Simulation summary

With DFT-PBEsol, we obtain for CaNbSn (space group #139) a compression modulus of 68 GPa. Calculations on the Ta₅NbMo₆(001) surface (space group #71) (thickness t = 20.3 Å) with DFT-r2SCAN yield an average nearest-neighbour interatomic distance of 2.757 Å, a slab thickness d between the centres of the outermost atoms of 18.13 Å and a shortest interatomic distance d_min of 2.702 Å. Calculations on a neutral vacant Sb site in a sheet of SbTeCl (36-atom supercell, referenced to the pure elements) with DFT (LDA) (remark: doubtful: it includes the strain energy of another functional's geometry) yield a formation energy E_f of 2.8 eV. Calculations on SrCa₃Se₄ (space group #221) with DFT-r2SCAN yield a ΔH_mix relative to SrSe (Fm3̄m) and CaSe (Fm3̄m) of 21.29 meV per atom. Calculations on Sr₂Rh₄AgSn₃ (space group #115) with HISS yield a D(E) averaged from about 0.4 eV below to about 0.4 eV above EF of 0.298 states/eV per atom. Calculations on a neutral S vacancy (site 4 of 6) in Mo2SnS6 (space group P3m1) (36-atom cell, from the pure elements) with rVV10 yield a formation energy E_f of 3.4 eV. With DFT-HSE06, we obtain for the CaPt₂GeSi(100) surface (space group #129) (thickness t = 8.5 Å) a D(E) averaged from about 0.2 eV below to about 0.2 eV above EF of 0.432 states/eV per atom. With DFT-PBEsol, we obtain for the AgAuSn(110) surface (space group #216) (thickness t = 6.8 Å) a work function of 4.5 eV.